crystal & space group & functional & remark & mixing energy relative to V$_{2}$Pt$_{3}$Pd and V$_{2}$Ni$_{3}$Pd in the Pmm2 structure [meV/atom] \\
\hline
PdPt$_{2}$NiV$_{2}$ & Pmm2 & r²SCAN+rVV10 & doubtful: it includes the strain energy of another functional's geometry & -19.62 \\